PBEsol run on Ca3Ag2Al9 (C2/m) finished: near-Fermi-level density of states (DOS, window half-width ≈ 0.4 eV) = 0.272 states/eV per atom
PBEsol run on trigonal Sr3Ta2TiO9 (P-3m1), N substituting for O (N_{O}) (next to 2 Ta), 11.1% N-doped finished: near-Fermi-level density of states (DOS, window half-width ≈ 0.4 eV) = 0.173 states/eV per atom
HISS run on tetragonal NiAg2Cu4 (I4mm) finished: near-Fermi-level density of states (DOS, window half-width ≈ 0.4 eV) = 0.223 states/eV per atom
r2SCAN run on Hf2Co5B4 (Fmmm), Mn substituting for Co (site 1 of 3), 1 in 15 finished: near-Fermi-level density of states (DOS, window half-width ≈ 0.4 eV) = 0.455 states/eV per atom